DFT results

formula, system, theory, remark, result
(101) face of alpha-cristobalite SiO2 carrying 4.9 hydroxyls per square nanometre as single silanols, "Mn atom (in CHMnO2; bonded to O, and to 3 O of the surface) of the adsorbed product of the step O-Mn(EtCp)* + HCOOH → O-Mn(O2CH)* + EtCpH (earlier: Mn(EtCp)2 binds at O-H and loses EtCp as EtCpH), coverage 0.61 per nm²", r2SCAN on r2SCAN+rVV10 geometries, the product may have lower forms, Q_Bader of Mn (ground state) 1.52 e; local spin moment ms(Mn) in the ground state 4.32 Bohr magnetons
amorphous HfO2 with 6.7 F per nm², "surface Hf atom (bonded to 5 O and F; 4.0 Å below the adsorbate-free surface's top heavy atom) beside reacted SiCl4 (split into Cl3Si (on O) and Cl (on Hf)), coverage 0.84 per nm²", r2SCAN ΔSCF on r2SCAN+rVV10 geometries, "its lab check passed, but had no case like this; one small patch, and a learned potential made the glass; the surface is metastable, as it has a lower form; its calibration, in a metal, may not carry over; other products may be lower; less sure for a transition metal in a compound", "Hf 4f7/2 binding energy (referenced to the vacuum level of the adsorbate-free surface, calibrated to one measured line) 22.53 eV"